Na2CoCrO4 in P-3m1 / DFT-PBE / CBM effective mass: 1.68 m₀
monoclinic Mo2SSe2Te in No. 11 / vdW-DF-cx / CBM effective mass: 0.67 m₀
triclinic Be4I5Br3 in No. 1, under biaxial strain of -1% in the (001) plane / PBE+D3(BJ) / CBM effective mass: 0.91 m₀
tetragonal lutetium orthotantalate in No. 115 / AM05 (remark: doubtful) / CBM effective mass: 0.65 m₀
rhombohedral thallium bismuth diselenide in No. 166 / GLLB-SC / CBM effective mass: 0.15 m₀
orthorhombic Si2GeO6 in No. 21, 20 GPa / PBE+D2 / CBM effective mass: 0.54 m₀
tetragonal Li3PTe4 in No. 121 / DFT-PBE / CBM effective mass: 0.73 m₀
MgZnIn4O8 in F-43m / DFT-PBE / CBM effective mass: 0.20 m₀
rhombohedral Ge3Si11 in No. 160, +1% [0001] uniaxial strain, lateral dimensions fixed / DFT-PBEsol (remark: doubtful: the gap is so narrow that the bands may be inverted) / CBM effective mass: 0.26 m₀
cubic KCaZrBiO6 in No. 216, same cell size and shape as KCaZrNbO6 / DFT (r2SCAN) / CBM effective mass: 0.36 m₀
orthorhombic TiHfO4 in No. 65, under biaxial strain of +1.6% in the (001) plane / DFT-PBE / CBM effective mass: 0.96 m₀
Li4TiO4 in Cmcm, +1% uniaxial strain along [001] / DFT (LDA) (remark: doubtful: the k-points may have missed a band edge, or a crossing of bands) / CBM effective mass: 3.76 m₀
orthorhombic titanium orthosilicate in No. 65 / PW91 / CBM effective mass: 0.84 m₀
orthorhombic Cd7S3Se2Te2 in No. 44, under biaxial strain of +0.5% in the (010) plane / PBE+D3(BJ) / CBM effective mass: 0.07 m₀
carobbiite (potassium fluoride), -2% uniaxial deformation along [001] / r²SCAN+D3(BJ)-ATM / CBM effective mass: 0.54 m₀
rhombohedral Al3GaO6 in No. 148 / DFT-PBEsol / CBM effective mass: 0.38 m₀
orthorhombic Cd2SSe in No. 24, under biaxial strain of -1% in the (001) plane / DFT (r2SCAN) / CBM effective mass: 0.12 m₀
rhombohedral Ga3AlO6 in No. 146, +3% (0001) biaxial strain, out-of-plane dimension fixed / DFT (LDA) / CBM effective mass: 0.22 m₀
KAgO in I4/mmm / DFT (LDA) / CBM effective mass: 0.55 m₀
MgO in Fm-3m, +1.5% uniaxial strain along [110] / DFT-PBE / CBM effective mass: 0.34 m₀
orthorhombic W2MoO9 in No. 65, -1% uniaxial deformation along [010] / DFT-PBEsol (remark: doubtful: the gap is so narrow that the bands may be inverted) / CBM effective mass: 0.22 m₀
monoclinic SnGe3O8 in No. 3, +2% [001] uniaxial strain, lateral dimensions fixed / optB88-vdW / CBM effective mass: 0.15 m₀
rhombohedral In2GaAlS6 in No. 146 / PBEsol+D3(BJ) / CBM effective mass: 0.11 m₀
orthorhombic Ga3PAs2 in No. 36, same cell size and shape as Al3PAs2 / mBJ / CBM effective mass: 0.19 m₀